orthorhombic ZrIrAs(1 0 0) surface (Imm2, No. 44), thickness t = 8.3 Å by r2SCAN meta-GGA -> average nearest-neighbor distance ⟨d_NN⟩ 2.532 Å, film thickness t from the outermost nuclear positions 6.735 Å, minimum nearest-neighbour distance 2.391 Å
tetragonal RaPo3(1 0 0) surface (P4/mbm, No. 127), thickness t = 12.3 Å by HSE06 hybrid DFT -> calculated minimum direct band gap 1.308 eV